Simulation summary

Within one-shot HSE06 on r2SCAN+rVV10 orbitals and geometries, a substrate-free ZrO2 film with a thickness of 6 cation layers, cut parallel to the (001) plane of the polar Pca21 crystal ([001] polar axis, two-sided HCl adsorption, 2 per side per 27 Å² cell, sides defined by the as-cut polarization) (remark: not checked against measurements; the film left that phase as it relaxed, and what it became depends on the search; rough, as the bare film leaves this phase) is found to have an energy change from the bare film (per HCl taken up, negative if favorable) of -1.144 eV.
Within r2SCAN on r2SCAN+rVV10 geometries, a substrate-free HfO2 film with a thickness of 8 cation layers, cut parallel to the (011) plane of the polar Pca21 crystal (polar axis along c, 1×2 cell, F⁻ adsorption on the positive face and F-for-O substitution on the negative face, 3 of each per 74 Å² cell) (remark: not checked against measurements; includes the effect of the field from its faces' net charge; the bare film is only metastable; it may have no barrier to the lower form; only metastable) is found to have an energy change from the bare film (per pair of charges put on the faces, taking up HF and giving off H2O, negative if favorable) of -3.396 eV.
Within PBEsol on r2SCAN+rVV10 geometries, a substrate-free Hf0.5Zr0.5O2 film with a thickness of 6 cation layers, cut parallel to the (100) plane of the polar Pca21 crystal (polarization along the c axis, alternating Hf/Zr layers, coverage of 2 HCl per 26 Å² on each surface) (remark: not checked against measurements; the bare film is only metastable) is found to have an energy change from the bare film (per HCl taken up, negative if favorable) of -1.291 eV.
a free-standing (001) film of 6 cation layers cut from θ (C2/m) Al2O3 (indexed on a 11.8 × 2.9 × 5.6 Å cell, 2×1 cell, with 2 NH3 taken up on each face per 34 Å² cell) was studied in PBEsol on r2SCAN+rVV10 geometries (remark: not checked against measurements), where its energy change from the bare film (per NH3 taken up, negative if favorable) equals -1.646 eV.